First-principles data

* otherwise clean Si0.75Ge0.25(001)-2×1, band of the Si-Cl stretch of Cl bonded to Si (one mode per cell) at the reacting site before the step Cl* + H* → HCl(g) (at neighbouring atoms of two dimers in one row (Si-Cl and Si-H)), 2.4 nm² cell: rev-vdW-DF2 average length of the stretching bonds 2.114 Å
* gas-phase dissociation YCp2(SiH3)⁻ → YCp(SiH3) + Cp⁻: ωB97M-V//ωB97X-D3(BJ) (remark: not checked against measurements) D(0 K) 3.55 eV
* amorphous Ga-Zn oxide (Ga:Zn = 2:1), O atom (bonded to 2 Ga and 2 Zn; 3.75 Å from the defect) at interstitial H (charge -1; as a hydroxyl; nearest metals Ga at 2.5 Å, Ga at 2.7 Å, Ga at 3.1 Å, Ga at 3.3 Å and Ga at 3.3 Å): LAK on r2SCAN geometries (remark: such values missed their lab check; a learned potential made the glass; metals trap two of the electrons; includes a lasting rearrangement of the glass) NQCC C_Q for ¹⁷O -3.01 MHz
* dissociation of adsorbed CH₃CH₂OH into adsorbed CH₂CH₂OH and H on Pt(111): optB88-vdW//rev-vdW-DF2 (remark: the same calculation in rev-vdW-DF2 missed its lab check) forward activation barrier from the adsorbed reactant 0.89 eV, energy of the activated complex relative to the reactant in the gas phase 0.15 eV